monoclinic CsKVCl6 (#8) / HSE06 / calculated direct gap E_g^dir: 2.20 eV
Na3EuTi2Nb2O12 (P1) / HSE06 / calculated direct gap E_g^dir: 3.04 eV
trigonal RbPbLaBr6 (#163) / HSE06 / calculated direct gap E_g^dir: 5.12 eV / calculated band gap with SOC: 4.23 eV / calculated minimum vertical band gap in the presence of SOC: 4.23 eV
orthorhombic NaBi3O4I2 (#38) / r2SCAN / calculated direct gap E_g^dir: 2.65 eV / calculated band gap with SOC: 1.59 eV
LiNpSn2Cl8 (P-1) / r2SCAN+U / calculated direct gap E_g^dir: 2.72 eV / calculated band gap with SOC: 2.49 eV
monoclinic RbLi2Be2F7 (#14) / HSE06 / calculated direct gap E_g^dir: 9.77 eV / calculated band gap with SOC: 9.71 eV
monoclinic K2Cu2US4 (#12) / HSE06 / calculated direct gap E_g^dir: 2.13 eV
rhombohedral Mn3V(PO4)6 (#146) / HSE06 / calculated direct gap E_g^dir: 0.25 eV
monoclinic Na2CrBr4 (#12) / HSE06 / calculated direct gap E_g^dir: 3.18 eV
monoclinic Gd5O4(SeO3)2Cl3 (#12) / HSE06 / calculated direct gap E_g^dir: 5.41 eV
trigonal BaRe2O8 (#164) / HSE06 / calculated direct gap E_g^dir: 5.48 eV / calculated band gap with SOC: 5.45 eV / calculated minimum vertical band gap in the presence of SOC: 5.46 eV
monoclinic ZnPaBr6 (#12) / r2SCAN+rVV10 / calculated direct gap E_g^dir: 0.95 eV / calculated band gap with SOC: 0.81 eV